{"compound": "wurtz-stannite AgCd2GaS4", "system": "Sr_Ag", "method": "DFT-HSE06", "remark": "further charges may be stable", "transition level above valence band (+1/0) [eV]": 2.19, "transition level below conduction band (+1/0) [eV]": 0.03}
{"compound": "ordered Cd0.25Zn0.75Se", "space_group": "P-43m", "system": "Va_Se", "method": "r2SCAN with HSE06 band edges", "transition level above valence band (+2/0) [eV]": 1.21, "transition level below conduction band (+2/0) [eV]": 0.89}